First-principles data

Within ωB97X-D3(BJ), the gas-phase AlCl₃···Zn(C₂H₅)₂ adduct formed prior to ligand exchange to Al(C₂H₅)Cl₂ and Zn(C₂H₅)Cl (singlet) is found to have a Zn-Cl distance (bond that the reaction forms) of 2.92 Å and a Zn-Cl Mayer bond order (bond that the reaction forms) of 0.12. Within ωB97X-D3(BJ), the reactant complex of the gas-phase ligand exchange CuCl + Zn(C2H5)2 → Cu(C2H5) + Zn(C2H5)Cl (singlet) is found to have a Zn-Cl distance (bond that the reaction forms) of 3.90 Å and a Zn-Cl Mayer bond order (bond that the reaction forms) of 0.06. Within ωB97X-D3(BJ), gaseous ZnCl2(C2H4) (name: dichloro(ethylene)zinc) is found to have a Zn-Cl distance (center to ligand) of 2.123 Å, a Zn-C distance (center to ligand) of 2.559 Å, a C2H4-Zn-Cl angle of 102 degrees and a Cl-Zn-Cl angle of 156 degrees. gaseous ZnCl(OH)⁺ (doublet, cation of: chloro(hydroxo)zinc) was studied in ωB97X-D3(BJ), where its Zn-Cl distance equals 2.036 Å, its Zn-O distance equals 1.957 Å and its Cl-Zn-O angle equals 179 degrees. gaseous [ZnCl(NH2)]2 was studied in PBE0-D3(BJ), where its Zn-Cl distance (centre to ligand) equals 2.117 Å, its Zn-N distance (centre to ligand) equals 1.998 Å, its intrinsic atomic orbital charge on the central Zn equals 1.38 e, its Bader charge on the central Zn equals 1.14 e and its distance between the two central atoms equals 2.834 Å. Within ωB97X-D3(BJ), gaseous ZnCl(OMe) (name: chloro(methoxo)zinc) is found to have a Zn-Cl distance of 2.085 Å, a Zn-O distance of 1.764 Å and a Cl-Zn-O angle of 176 degrees. Within ωB97X-D3(BJ), the gas-phase protolysis ZnCl2 + H2O2 → Zn(OOH)Cl + HCl is found to have a Zn-Cl distance (reacting bond in the first reactant) of 2.08 Å, a Zn-Cl Mayer bond order (reacting bond in the first reactant) of 1.10, a Hirshfeld charge on the Zn in the first reactant of 0.56 e, a H-O distance (reacting bond in the second reactant) of 0.97 Å and a H-O Mayer bond order (reacting bond in the second reactant) of 0.98. Within PBE0-D3(BJ), gaseous ZnCl(OEt) is found to have a Zn-Cl distance (centre to ligand) of 2.067 Å, a Zn-O distance (centre to ligand) of 1.756 Å, an intrinsic atomic orbital charge on the central Zn of 1.38 e and a Bader charge on the central Zn of 1.16 e.